Calculated properties

[HSE06] HfO2 (Pca21), N on O's site next to N on O's site, charge +1, spin 1/2, on the O site with 3 Hf at a mean 2.10 Å and the O site with 3 Hf at a mean 2.10 Å, about C1 symmetry (remark: the electron may be partly the host's own): summed spin population Σρ(Hf) = 0.07 electrons, summed spin population Σρ(N) = 0.85 electrons, summed spin population Σρ(O) = 0.08 electrons
[PBEsol on HSE06 geometries] ordered Hf₀.₅Zr₀.₅O₂ (No. 7), Sc atom occupying a Hf lattice site next to a Ti atom occupying a Hf lattice site, polar orthorhombic polymorph, (001) planes occupied alternately by hafnium and zirconium, defect with net charge 0, electron spin 1/2 and symmetry close to C1 (remark: a lower, rearranged state exists): summed spin population Σρ(Hf) = 0.00 electrons, summed spin population Σρ(O) = 1.04 electrons, summed spin population Σρ(Sc) = -0.01 electrons, summed spin population Σρ(Ti) = -0.02 electrons, summed spin population Σρ(Zr) = -0.01 electrons
[HSE06] zircon-type HfSiO₄, N atom occupying an O lattice site next to a N atom occupying an O lattice site, charge state -1, total spin 1/2, approximate point group C1 (remark: this charge is never the stable one): summed spin population Σρ(Hf) = -0.01 electrons, summed spin population Σρ(N) = 0.91 electrons, summed spin population Σρ(O) = 0.08 electrons, summed spin population Σρ(Si) = 0.01 electrons
[PBEsol on HSE06 geometries] cubic Y₂O₃, Hf atom occupying an Y lattice site next to a Zr atom occupying an Y lattice site, defect charge +1, S = 1/2, Y positions (6 × O, d_avg = 2.28 Å) and (6 × O, d_avg = 2.28 Å), ~C1 point symmetry: summed spin population Σρ(Hf) = 0.01 electrons, summed spin population Σρ(O) = 0.40 electrons, summed spin population Σρ(Y) = 0.33 electrons, summed spin population Σρ(Zr) = 0.26 electrons